YScIn2N4 in R3m, Ba substituting for Y, 1 in 4; PBE; theoretical maximum bandgap in the neighbourhood of the Fermi energy 0.840 eV; theoretical highest occupied to lowest unoccupied eigenvalue gap 0.000 eV